SiO₂/4H-SiC (polar faces), C atom (bonded to 3 Si at 1.78 to 1.79 Å; 0.0 Å from the defect's centre; 0.8 Å into the 4H-SiC from the interface at the C face (000-1) of 4H-SiC) at a C dangling bond (backed by three Si) (charge -1; 0.8 Å into the 4H-SiC from the interface at the C face (000-1) of 4H-SiC) in a stack by PBEsol ΔSCF on HSE06 geometries (remark: atoms' shifts narrowly missed their lab check; one small model of the interface) => core-level C 1s binding-energy shift (relative to the same atom without the defect) -2.19 eV, initial-state part of the C 1s shift (relative to the same atom without the defect) -1.75 eV, final-state (screening) part of the C 1s shift (relative to the same atom without the defect) -0.44 eV
H/Si(100)-(2×1) (1 ML, one H per dimer atom), C atom (in C4H10AlO; bonded to 3 H and C; one of 2 alike) of the adsorbed product of the step Si-H* + AlMe2(OiPr) → Si-AlMe(OiPr)* + CH4, coverage 0.85 per nm² by PBEsol ΔSCF on r²SCAN+rVV10 geometries (remark: not checked against measurements; the product may have lower forms) => core-level C 1s binding-energy shift (relative to C bonded to 3 H and C in gaseous AlMe2(OiPr)) -1.02 eV
HfO₂(1̄11) (monoclinic, hydroxylated, 2.3 terminal OH nm⁻² + 2.3 bridging OH nm⁻²), C atom (in C9H24HfN3; bonded to 3 H and N; one of 3 alike) of the adsorbed product of the step O-H* + Hf(NEtMe)4 → O-Hf(NEtMe)3* + HNEtMe, coverage 0.76 per nm² by HSE06 ΔSCF on r²SCAN+rVV10 geometries (remark: not checked against measurements; the product may have lower forms) => core-level C 1s binding-energy shift (relative to C bonded to 3 H and N in gaseous Hf(NEtMe)4) -0.05 eV
dried amorphous SiO2, with strained, exposed Si and 1.4 free OH per nm², C atom (in C6H15O3Si; bonded to 2 H, O and C; one of 3 alike) of reacted Si(OEt)4 (split into C6H15O3Si (on O) and C2H5O (on Si)), coverage 0.69 per nm² by HSE06 ΔSCF on r²SCAN+rVV10 geometries (remark: not checked against measurements; one small patch, and a learned potential made the glass; the surface is metastable, as it has a lower form; other products may be lower) => core-level C 1s binding-energy shift (relative to C bonded to 2 H, O and C in gaseous Si(OEt)4) 0.35 eV
bare Mo(110), C atom (bonded to 2 O and C, and to Mo of the surface) of intact adsorbed acetic acid, coverage 0.89 per nm² by PBEsol ΔSCF on r²SCAN+rVV10 geometries (remark: not checked against measurements) => core-level C 1s binding-energy shift (relative to C bonded to 2 O and C in gaseous AcOH, after adding the adsorbate-free surface's work function) -3.72 eV
β-Si₃N₄(0001) slab terminated by 6.0 NH₂ and 6.0 NH per square nanometer of surface, C atom (bonded to 3 H and C; one of 8 alike) of intact adsorbed Ti(OiPr)4, coverage 0.67 per nm² by PBEsol ΔSCF on r²SCAN+rVV10 geometries (remark: not checked against measurements) => core-level C 1s binding-energy shift (relative to C bonded to 3 H and C in gaseous Ti(OiPr)4) -1.21 eV
bare Ir(111), C atom (bonded to H and 2 C, and to 2 Ir of the surface; C-C 1.47 to 1.51 Å, C-surface Ir 2.21 to 2.54 Å) of intact adsorbed CoCp2, coverage 0.98 per nm² by r²SCAN ΔSCF on r²SCAN+rVV10 geometries (remark: not checked against measurements; partly dissociated, with a bond stretched by over 18%) => core-level C 1s binding-energy shift (relative to C bonded to 4 H in gaseous CH4, after adding the adsorbate-free surface's work function) -1.04 eV, initial-state part of the C 1s shift (relative to C bonded to 4 H in gaseous CH4, after adding the adsorbate-free surface's work function) 3.35 eV, final-state (screening) part of the C 1s shift (relative to C bonded to 4 H in gaseous CH4, after adding the adsorbate-free surface's work function) -4.39 eV
0.25 ML O(hcp)/Ru(0001)-(2×2), C atom (bonded to 2 O and C) of intact adsorbed acetic acid, coverage 0.99 per nm² by RPBE ΔSCF on r²SCAN+rVV10 geometries (remark: not checked against measurements) => core-level C 1s binding-energy shift (relative to C bonded to 2 O and C in gaseous AcOH, after adding the adsorbate-free surface's work function) -2.50 eV
bare alpha-Al₂O₃ (0001), C atom (bonded to H, 2 C and Pt, and to Al of the surface) of intact adsorbed Pt(MeCp)Me3, coverage 0.73 per nm² by HSE06 ΔSCF on r²SCAN+rVV10 geometries (remark: not checked against measurements) => core-level C 1s binding-energy shift (relative to C bonded to H, 2 C and Pt in gaseous Pt(MeCp)Me3, 1.43, 1.43 and 2.33 Å from its heavy neighbours) 0.13 eV
bare RuAl(110), C atom (in C10H9Co2O4; bonded to 2 C and 2 Co) of reacted dicobalt hexacarbonyl tert-butylacetylene (split into C10H9Co2O4 (on Al and Ru), 2 × CO (on Ru) and H (on Ru)), coverage 1.00 per nm² by PBEsol ΔSCF on r²SCAN+rVV10 geometries (remark: not checked against measurements; other products may be lower) => core-level C 1s binding-energy shift (relative to C bonded to 2 C and 2 Co in gaseous CCTBA, after adding the adsorbate-free surface's work function) -2.07 eV
(111)-oriented TiN with O on every N site of the next growth layer and H attached to one of every three such O atoms, C atom (bonded to 2 H, C and Al; one of 3 alike) of intact adsorbed AlEt3, coverage 1.08 per nm² by PBEsol ΔSCF on r²SCAN+rVV10 geometries (remark: not checked against measurements; an idealized termination; the hole is probably overscreened in this small cell) => core-level C 1s binding-energy shift (relative to C bonded to 2 H, C and Al in gaseous AlEt3, after adding the adsorbate-free surface's work function) -2.19 eV
bare Rh(111), C atom (bonded to 2 H and C, and to Rh of the surface; one of 2 alike) of intact adsorbed C2H4, coverage 1.01 per nm² by r²SCAN ΔSCF on r²SCAN+rVV10 geometries (remark: not checked against measurements) => core-level C 1s binding-energy shift (relative to C bonded to 2 H and C in gaseous C2H4, after adding the adsorbate-free surface's work function) -1.91 eV, initial-state part of the C 1s shift (relative to C bonded to 2 H and C in gaseous C2H4, after adding the adsorbate-free surface's work function) 1.53 eV, final-state (screening) part of the C 1s shift (relative to C bonded to 2 H and C in gaseous C2H4, after adding the adsorbate-free surface's work function) -3.44 eV